First-principles data

| crystal | space group | system | theory | remark | result |
|---|---|---|---|---|---|
| In5NP2As2 | R3m | (11-20) surface, 8.3 Å film | DFT (PBE) | - | VBM depth below vacuum 5.14 eV |
| CdZn3S4 | P3m1 | neutral native S interstitial, relative to the pure elements, supercell of 32 atoms | DFT (PBE) | doubtful: it includes the strain energy of another functional's geometry | E_form 2.35 eV |
| Pb4TeS2Se | Pmmm | - | DFT (PBEsol) | - | B_0 51 GPa |
| CdB4Sn | Pmmm | As at the Sn position, 12.5% As substitution | DFT (PBEsol) | - | density of states within about 0.4 eV of the Fermi energy 0.271 states/eV per atom |
| C15 SrPt2 | - | Au at the Pt position, substitution level 1/16 | DFT (PBE) | - | density of states within about 0.4 eV of the Fermi energy 0.572 states/eV per atom |
| MgAgAs-type ScAuSn(110) surface | - | thickness t = 4.5 Å | DFT (PBEsol) | - | surface energy per unit area 1.31 J m-2 |
| rock-salt NbC | Fm-3m | - | PW91 | - | density of states within about 0.4 eV of the Fermi energy 0.371 states/eV per atom |
| YScTaNbO8 | P2 | - | DFT (PBEsol) | - | mean atomic volume 11.9 Å^3/atom |